Computed values

crystal; space group; case; method; remark; result
Si4H; -; 2D sheet, with Cl for the outermost H; HSE06@PBE; -; calculated smallest direct gap 2.334 eV
Hf2NbWO8; P1; -; MS2; doubtful: the average over energy may be far from the value at the Fermi level itself, and can even change the other way; density of states within about 0.4 eV of the Fermi level 0.366 states/eV per atom
BaPbTi2O6; I4mm; In(Ti), 1 in 6; PBEsol; -; "calculated widest gap near the Fermi level 1.810 eV; calculated gap between filled and empty levels 0.000 eV"
Al3PAs2; P3m1; (11-20)-oriented surface, 6.0 Å film; r2SCAN; -; ionization energy 5.64 eV